First-principles data

| Compound | Symmetry | Theory | Mean atomic volume [Å³/atom] |
|---|---|---|---|
| Ca₂AlSb | Amm2 | PBEsol | 27.8 |